{"compound": "L10 FeNi", "space_group": "P4/mmm, no. 123", "method": "DFT (r2SCAN)", "Fe phonon band center [1/cm]": 208, "Ni phonon band center [1/cm]": 206}
{"compound": "Ca3CoScO6", "space_group": "R-3c, no. 167", "system": "evaluated at temperature T = 600 K", "method": "r2SCAN+U", "κ_lat (a axis) [W/m·K]": 3.4, "lattice contribution to the b-axis thermal conductivity [W/m·K]": 3.4, "κ_L along c [W/m·K]": 7.1}
{"compound": "InTeS", "space_group": "P21/c, no. 14", "method": "r2SCAN + SOC", "remark": "The undoped crystal's own electrons and holes change the coefficient by 10 μV/K or more up to 10¹⁹ per cm³ at 300 K, up to 10²⁰ at 600 K and up to 10²⁰ at 900 K, and the second set's often at heavier doping and lower temperature too. Those values hang on the gap, and on giving electrons and holes the same relaxation time. r2SCAN usually makes a gap too narrow. HSE06 gives these bands a gap of 0.46 eV", "intrinsic thermopower at 300 K [μV/K]": 25, "intrinsic thermopower at 600 K [μV/K]": 33, "intrinsic thermopower at 900 K [μV/K]": 21}
{"compound": "scheelite-type AgTcO4", "space_group": "I41/a, no. 88", "method": "DFT (r2SCAN)", "average energy of the polar longitudinal-optic modes [meV]": 29}
{"compound": "Al2Te2Se", "space_group": "Imm2, no. 44", "method": "r2SCAN+rVV10 and r2SCAN", "44 component of the elastic stiffness tensor in Voigt notation [GPa]": 22.2, "55 component of the elastic stiffness tensor in Voigt notation [GPa]": 22.7, "66 component of the elastic stiffness tensor in Voigt notation [GPa]": 9.0}
{"compound": "SrAg2O4", "space_group": "I41/a", "system": "electrons", "method": "r2SCAN + SOC", "remark": "The undoped crystal's own electrons and holes change the coefficient by 10 μV/K or more up to 10¹⁸ per cm³ at 900 K, and the second set's often at heavier doping and lower temperature too. Those values hang on the gap, and on giving electrons and holes the same relaxation time. r2SCAN usually makes a gap too narrow. HSE06 gives these bands a gap of 2.47 eV", "Seebeck coefficient S at T = 300 K and doping concentration 1e+18 cm⁻³ [μV/K]": -655, "Seebeck coefficient S at T = 300 K and doping concentration 1e+19 cm⁻³ [μV/K]": -457, "Seebeck coefficient S at T = 300 K and doping concentration 1e+20 cm⁻³ [μV/K]": -260, "Seebeck coefficient S at T = 300 K and doping concentration 1e+21 cm⁻³ [μV/K]": -85}
{"compound": "InPSe3S", "space_group": "P1, no. 1", "method": "DFT (r2SCAN)", "rms displacement of P along one axis at 0 K [pm]": 4.8, "rms displacement of P along one axis at 300 K [pm]": 11.0, "rms displacement of S along one axis at 0 K [pm]": 5.8, "rms displacement of S along one axis at 300 K [pm]": 13.1, "rms displacement of Se along one axis at 0 K [pm]": 4.9, "rms displacement of Se along one axis at 300 K [pm]": 13.1}
{"compound": "LiDyP4O12", "space_group": "C2/c, no. 15", "system": "evaluated at temperature T = 300 K", "method": "DFT (r2SCAN)", "median mean free path of heat-carrying phonons [nm]": 25, "median v_g of heat-carrying phonons [km/s]": 3.0, "median relaxation time τ of the heat carriers [ps]": 8.4}
{"compound": "ordered SnSe0.25S0.75", "space_group": "Pm, no. 6", "system": "electron carriers", "method": "HSE06 + SOC", "max. power factor/τ (T = 300 K) [×10¹⁰ W/(m K² s)]": 12, "max. power factor/τ (T = 600 K) [×10¹⁰ W/(m K² s)]": 41, "max. power factor/τ (T = 900 K) [×10¹⁰ W/(m K² s)]": 75}
{"compound": "inverse spinel NiFe2O4", "space_group": "Imma, no. 74", "system": "evaluated at temperature T = 600 K", "method": "r2SCAN+U", "third- to second-order force ratio F_3/F_2 in percent at classical thermal displacements": 25, "percentage contribution of four-phonon processes to the scattering of heat-carrying phonons": 8, "percentage contribution of tunneling to thermal conductivity": 5}
{"compound": "β-BeO", "system": "electron carriers", "method": "PBEsol on HSE06 bands", "drift mobility at 300 K [cm² V⁻¹ s⁻¹]": 440, "weighted carrier mobility at 300 K [cm² V⁻¹ s⁻¹]": 200, "diffusion constant at 300 K [cm²/s]": 11, "momentum relaxation time at 300 K [fs]": 150, "percentage of resistivity due to acoustic-phonon scattering, rounded to the nearest 5 percent": 30, "m*_cond(300 K) [m₀]": 0.59}
{"compound": "MnCrAsO6", "space_group": "P42nm, no. 102", "method": "r2SCAN+U and HSE06", "remark": "signs depend on the cell's orientation", "piezoelectric coefficient d15 [pC/N]": 1.0, "piezoelectric coefficient d31 [pC/N]": 0.4, "piezoelectric coefficient d33 [pC/N]": -0.5}